Simulation summary

Compound; Symmetry; Theory; G [GPa]; Young's modulus E [GPa]
NaYBi2MgI12; P312, #149; r2SCAN; 4; 11